DFT results

## Zr2W2N3 (C2/m, No. 12), -1.6% uniaxial strain along [100]
BLYP results
computed bandgap: 0.00 eV